Calculated properties

crystal & symmetry & functional & calculated E_g [eV] \\
\hline
LuCuO2 & Pnma & r²SCAN & 2.37 \\
triclinic Bi₁₂Mo₃O₃₆Te₂W & P1 & HSE06 & 2.94 \\